DFT results

Compound; Symmetry; lab value; Method; Result
CaF4Pd; I41/a; CaF4Pd (KBrF4 type, I4/mcm): density 4.59 g/cm³ (pycnometry); r2SCAN; "mass per unit volume 4.73 g/cc; energy relative to competing phases 120 meV per atom; E_coh 4.32 eV atom⁻¹"
Ca3Cu2F4S2; I4/mmm; -; optB86b-vdW; "mass per unit volume 4.03 g/cc; energy relative to competing phases 0 meV per atom"
AgNaS; P4/nmm; -; r2SCAN; "mass per unit volume 4.59 g/cc; energy relative to competing phases 20 meV per atom; E_coh 3.03 eV atom⁻¹"
La2NiO6Zn; R-3; -; r2SCAN; "mass per unit volume 7.19 g/cc; E_coh 5.65 eV atom⁻¹"
Mg2Sn2Sr; I4/mmm; -; r2SCAN; "mass per unit volume 4.41 g/cc; energy relative to competing phases -6 meV per atom; E_coh 2.85 eV atom⁻¹; density of states at the Fermi energy 0.25 per eV per atom"
LiCu2; R-3m; -; optB86b-vdW; "mass per unit volume 6.11 g/cc; energy relative to competing phases 56 meV per atom; density of states at the Fermi energy 0.31 per eV per atom"
Cl2IK; Pnnm; -; r2SCAN+rVV10; "mass per unit volume 2.83 g/cc; energy relative to competing phases 38 meV per atom; E_coh 2.52 eV atom⁻¹"
Zn(NH3)CN2; Fdd2; -; r2SCAN+rVV10; "mass per unit volume 2.42 g/cc; energy relative to competing phases 24 meV per atom; E_coh 4.11 eV atom⁻¹"